Formula; Space group; System; Theory; Result
tetragonal Cu2GaScS4; I-4; -; MACE-MPA-0 (machine-learned potential); lowest optical phonon at the zone centre (negative if imaginary) 70.64 cm⁻¹
monoclinic aluminium niobate; -; [010] axis strained uniaxially by +1.5%; WC; mean electron effective mass 1.24 electron masses
MgCu2SnS4; I-42m; -; PBEsol; volume 20 Å³ per atom
monoclinic In2B3P4Sb; Cm; -; PBEsol; volume 17 Å³ per atom